Simulation summary

* the aqueous cleavage of the Ge-Si bond of Ge(OH)3-SiH3 (a cluster model of SiGe) by F⁻, 3 further explicit waters, etchant at 1 mol/L, associative path: ωB97M-V/SMD//B3LYP-D4 (remark: this method missed its lab check) ΔG of the product complex vs. separated reactants (25 °C) -8.8 kJ/mol
* the aqueous cleavage of the Y-O bond of YF2(H2O)-OY(OH)2(H2O) (a cluster model of Y2O3) by F⁻, 3 further explicit waters, etchant at 1 mol/L, a path on which the metal first binds the new group: r2SCAN-D4/SMD//B3LYP-D4 (remark: this method missed its lab check; includes the metal's uptake of water; the metal may hold too few waters; forms with a further bridge, which can be much lower, were left out) ΔG of the product complex vs. separated reactants (25 °C) -60.0 kJ/mol
* cleavage of the Si–O bond by aqueous HF2⁻ in the Si(OSiH3)(OH)2-OH cluster model of SiO2, 3 extra explicit H2O, [etchant] = 1 M, associative pathway: DLPNO-CCSD(T)/CBS//B3LYP-D4 plus ωB97M-V/SMD solvation (remark: this method missed its lab check) ΔG of the product complex vs. separated reactants (25 °C) 1.0 kJ/mol
* HF-mediated splitting of the Hf–O bond in the Hf(OH)3-OSi(OH)3 cluster model of hafnium silicate in aqueous media, 3 additional explicit H₂O, etchant at 1 mol L⁻¹, path starting with binding of the new group at the metal center: LC-ωPBE-D3(BJ)/SMD//B3LYP-D4 (remark: this method missed its lab check; includes the metal's uptake of water; the metal may hold too few waters; forms with a further bridge, which can be much lower, were left out) ΔG of the product complex vs. separated reactants (25 °C) -65.1 kJ/mol
* Si–Si bond scission by aqueous OH⁻ in SiH2(OH)-Si(SiH3)2GeH3 (SiGe cluster model), 3 extra explicit H2O, [etchant] = 1 M, associative pathway: ωB97M-V/SMD//B3LYP-D4 (remark: this method missed its lab check) ΔG of the product complex vs. separated reactants (25 °C) -95.1 kJ/mol
* the aqueous cleavage of the Si-N bond of Si(OH)-NH at a corner of the cage Si4(NH)6, whose other corners bear H (a cluster model of silicon nitride) by F⁻, 3 further explicit waters, etchant at 1 mol/L, associative path: PBE0-D3(BJ)/SMD//B3LYP-D4 (remark: this method missed its lab check) ΔG of the product complex vs. separated reactants (25 °C) -61.3 kJ/mol
* acid hydrolysis of the Si-O bond in SiF3-OH by aqueous H3O⁺, 3 extra explicit H2O, [etchant] = 1 M, associative pathway: PBE0-D3(BJ)/SMD//B3LYP-D4 (remark: this method missed its lab check; probably too high, as the hydronium must stay beside the bond) ΔG of the product complex vs. separated reactants (25 °C) 27.7 kJ/mol
* cleavage of the Si–O bond by aqueous NH2O⁻ in the Si(OSiH3)F2-OSiH3 cluster model of SiO2, 3 extra explicit H2O, [etchant] = 1 M, associative pathway: r2SCAN-D4/SMD//B3LYP-D4 (remark: this method missed its lab check) ΔG of the product complex vs. separated reactants (25 °C) -36.5 kJ/mol
* hydrolytic ring opening of the silicon nitride model cluster Si(NH2)2NH(SiH2NH) at the Si–N bond of Si(NH2)2-NH with H3PO4 assistance in aqueous solution, 3 extra explicit H2O, [etchant] = 1 M, associative pathway: r2SCAN-D4/SMD//B3LYP-D4 (remark: this method missed its lab check) ΔG of the product complex vs. separated reactants (25 °C) -163.2 kJ/mol
* the aqueous cleavage of the In-O bond of In(OH)2(H2O)-OSi(OH)3 (a cluster model of a silicate of In) by HF, 3 further explicit waters, etchant at 1 mol/L, a path on which the metal first binds the new group: LC-ωPBE-D3(BJ)/SMD//B3LYP-D4 (remark: this method missed its lab check; includes the metal's uptake of water; the metal may hold too few waters; forms with a further bridge, which can be much lower, were left out) ΔG of the product complex vs. separated reactants (25 °C) -32.6 kJ/mol
* cleavage of the Ge–Si bond by aqueous HF2⁻ in the Ge(SiH3)(OH)2-SiH3 cluster model of SiGe, no further explicit waters, etchant at 1 mol/L, associative path: PBE0-D3(BJ)/SMD//B3LYP-D4 (remark: this method missed its lab check; with so few waters the separated reactants lie too high, so the etchant seems too reactive) ΔG of the product complex vs. separated reactants (25 °C) -16.4 kJ/mol
* Si-Si bond scission by OH⁻(aq) across the SiH-Si dimer of the H-passivated Si9 cage cut from Si(100) to model silicon, 3 extra explicit H2O, [etchant] = 1 M, associative pathway: ωB97M-V/SMD//B3LYP-D4 (remark: this method missed its lab check) ΔG of the product complex vs. separated reactants (25 °C) -66.3 kJ/mol
* the aqueous cleavage of the In-O bond of [In(OH)3-OSi(OH)3]⁻ (a cluster model of a silicate of In) by H2O2 (keeping its O-O bond), 3 further explicit waters, etchant at 1 mol/L, a path on which the metal first binds the new group: ωB97M-V/C-PCM//B3LYP-D4 (remark: this method missed its lab check; includes the metal's uptake of water; the metal may hold too few waters; forms with a further bridge, which can be much lower, were left out) ΔG of the product complex vs. separated reactants (25 °C) 7.7 kJ/mol
* aqueous cleavage of the B-O bond of B(OH)2-OSi(OH)3 (a cluster model of borosilicate glass) by NH2OH (by its O), 3 extra explicit H2O, [etchant] = 1 M, associative pathway: r2SCAN-D4/SMD//B3LYP-D4 (remark: this method missed its lab check) ΔG of the product complex vs. separated reactants (25 °C) 1.4 kJ/mol
* Si-O bond breaking in silicon oxynitride (modeled by the cluster Si(OSiH3)2(NH2)-OSiH3) by H2O with assistance from H3PO4 in aqueous solution, 3 extra explicit H2O, [etchant] = 1 M, associative pathway: ωB97M-V/SMD//B3LYP-D4 (remark: this method missed its lab check) ΔG of the product complex vs. separated reactants (25 °C) 10.9 kJ/mol
* oxidation of the Ge–Si bond in the SiGe cluster model Ge(SiH3)F2-SiH3 by H2O2 in aqueous solution, explicit solvation by 3 extra waters, 1 molar etchant, oxidation in more than one elementary step: LC-ωPBE-D3(BJ)/SMD//B3LYP-D4 (remark: this method missed its lab check; a structure keeps a stray imaginary mode) ΔG of the product complex vs. separated reactants (25 °C) -426.9 kJ/mol
* the aqueous cleavage of the Ge-Si bond of Ge(SiH3)(OH)2-SiH3 (a cluster model of SiGe) by OH⁻, 3 further explicit waters, etchant at 1 mol/L, associative path: r2SCAN-D4/SMD//B3LYP-D4 (remark: this method missed its lab check) ΔG of the product complex vs. separated reactants (25 °C) -24.3 kJ/mol
* aqueous cleavage of the Si-O bond of Si(OH)2-O in the ring Si(OH)2O(Si(OH)2O)3 (a cluster model of SiO2) by HF2⁻, 3 extra explicit H2O, [etchant] = 1 M, associative pathway: ωB97M-V/SMD//B3LYP-D4 (remark: this method missed its lab check) ΔG of the product complex vs. separated reactants (25 °C) -21.5 kJ/mol
* Si-N bond scission by aqueous H3PO4 in Si(OH)2F-NHSiH3 (a model cluster for Si3N4), 3 extra explicit H2O, [etchant] = 1 M, associative pathway: r2SCAN-D4/SMD//B3LYP-D4 (remark: this method missed its lab check) ΔG of the product complex vs. separated reactants (25 °C) -38.1 kJ/mol
* cleavage of the Si–Ge bond by aqueous HF2⁻ in the Si(GeH3)(OH)2-GeH3 cluster model of SiGe, no further explicit waters, etchant at 1 mol/L, associative path: LC-ωPBE-D3(BJ)/SMD//B3LYP-D4 (remark: this method missed its lab check; with so few waters the separated reactants lie too high, so the etchant seems too reactive) ΔG of the product complex vs. separated reactants (25 °C) -78.4 kJ/mol
* cleavage of the Si–Si bond in the Si cluster model Si(SiH3)2(OH)-SiH3 by aqueous NH2O⁻, 3 extra explicit H2O, [etchant] = 1 M, associative pathway: r2SCAN-D4/SMD//B3LYP-D4 (remark: this method missed its lab check) ΔG of the product complex vs. separated reactants (25 °C) -87.7 kJ/mol
* cleavage of the Ge–O bond by aqueous HF2⁻ in the GeCl2(OH)-OGeH3 cluster model of GeO2, 3 extra explicit H2O, [etchant] = 1 M, associative pathway: PBE0-D3(BJ)/SMD//B3LYP-D4 (remark: this method missed its lab check) ΔG of the product complex vs. separated reactants (25 °C) 2.6 kJ/mol
* aqueous cleavage of the Si-O bond of Si(OSi(OH)3)(OH)2-OSi(OH)3 (a cluster model of SiO2) by HF with H3O⁺, with 3 extra water molecules treated explicitly, 1 mol L⁻¹ preassembled etchant, via an associative pathway: r2SCAN-D4/SMD//B3LYP-D4 (remark: this method missed its lab check) ΔG of the product complex vs. separated reactants (25 °C) -1.0 kJ/mol
* aqueous cleavage of the Si-B bond of Si(OH)3-BH3⁻ (a cluster model of boron-doped silicon) by water, direct reaction in pure water with 3 more waters included explicitly, no intermediate adduct: r2SCAN-D4/SMD//B3LYP-D4 (remark: this method missed its lab check) ΔG of the product complex vs. separated reactants (25 °C) -99.2 kJ/mol
* breaking of the Zr-O bond in a cluster model of ZrO2, ZrF3-OZr(OH)3, by HF with H3O⁺ participation in the aqueous phase, 3 additional explicit water molecules, 1 M preassociated etchant, incoming ligand binds to the metal first: ωB97M-V/C-PCM//B3LYP-D4 (remark: this method missed its lab check; includes the metal's uptake of water; the metal may hold too few waters; forms with a further bridge, which can be much lower, were left out) ΔG of the product complex vs. separated reactants (25 °C) -217.2 kJ/mol
* oxidation of the In–P bond in the InP cluster model InCl2(H2O)-PH2 by H2O2 in aqueous solution, explicit solvation by 3 extra waters, 1 molar etchant, oxidation in more than one elementary step: PBE0-D3(BJ)/SMD//B3LYP-D4 (remark: this method missed its lab check; includes the metal's uptake of water; the metal may hold too few waters) ΔG of the product complex vs. separated reactants (25 °C) -306.6 kJ/mol
* cleavage of the B–N bond by aqueous HF2⁻ in the B(OH)2-NHSiH3 cluster model of SiBN, 3 extra explicit H2O, [etchant] = 1 M, associative pathway: DLPNO-CCSD(T)/CBS//B3LYP-D4 plus ωB97M-V/SMD solvation (remark: this method missed its lab check) ΔG of the product complex vs. separated reactants (25 °C) 9.0 kJ/mol
* the aqueous cleavage of the Si-Si bond of SiH(NH2)2-SiH3 (a cluster model of silicon-rich nitride) by OH⁻, 3 further explicit waters, etchant at 1 mol/L, associative path: ωB97M-V/C-PCM//B3LYP-D4 (remark: this method missed its lab check) ΔG of the product complex vs. separated reactants (25 °C) -101.8 kJ/mol
* aqueous cleavage of the Si-O bond of SiF3-OPO(OH)2 (a cluster model of phosphosilicate glass) by water (helped by H3PO4), 3 extra explicit H2O, [etchant] = 1 M, associative pathway: ωB97M-V/SMD//B3LYP-D4 (remark: this method missed its lab check) ΔG of the product complex vs. separated reactants (25 °C) -24.0 kJ/mol
* acidic Si-O hydrolysis of Si(OH)3-OSn(OH)3 (Sn silicate cluster) with H3O⁺(aq), 3 extra explicit H2O, [etchant] = 1 M, associative pathway: LC-ωPBE-D3(BJ)/SMD//B3LYP-D4 (remark: this method missed its lab check; includes the metal's uptake of water; the metal may hold too few waters; forms with a further bridge, which can be much lower, were left out) ΔG of the product complex vs. separated reactants (25 °C) -17.6 kJ/mol
* aqueous SiH3-SnH3 + F⁻ reaction (Si–Sn cleavage, SiGeSn cluster model), 3 extra explicit H2O, [etchant] = 1 M, associative pathway: DLPNO-CCSD(T)/CBS//B3LYP-D4 plus ωB97M-V/SMD solvation (remark: this method missed its lab check) ΔG of the product complex vs. separated reactants (25 °C) -8.6 kJ/mol
* acid attack by aqueous H3O⁺ on the silicon nitride model cluster Si(NH2)2(OH)-NHSiH3 with hydrolysis of its Si–N bond, no further explicit waters, etchant at 1 mol/L, associative path: ωB97M-V/SMD//B3LYP-D4 (remark: this method missed its lab check; with so few waters the separated reactants lie too high, so the etchant seems too reactive) ΔG of the product complex vs. separated reactants (25 °C) -109.5 kJ/mol